DFT results

formula & space group & case & method & distance between K and its nearest neighbor Al in the +1 charge state [Å] \\
\hline
InAl$_{3}$As$_{4}$ & P$\bar{4}$3m & $\mathrm{K_{i}}$, alloy with ordered site occupancies & DD-RSH-CAM & 2.77 \\